| Compound | Functional | Remark | Result |
|---|---|---|---|
| gas-phase silylation reaction ZrF4 + SiH4 → Zr(SiH3)F3 + HF | PW6B95-D3(BJ)//ωB97X-D3(BJ) | not checked against measurements; the saddle lies below the separated products | activation enthalpy at 298 K (from separated reactants, singlet path) 199.1 kJ/mol |
| the gas-phase reaction Hf(tBu)(NMe2)3 → HfH(NMe2)3 + Me2C=CH2 | ωB97M(2)//PBE0-D3(BJ) | not checked against measurements | activation enthalpy at 298 K (one step) 142.6 kJ/mol |